Calculations on In2RuLi (Fm-3m) with DFT-r2SCAN yield an average interband ε2 from 800 to 2500 nm of 25.3, a spectrally averaged (700–1350 nm) volume-normalised absorption of a small nanosphere in water of 5.9 μm² per μm³ and a spectrally averaged (400–700 nm) volume-normalised absorption of a small nanosphere in water of 26.5 μm² per μm³.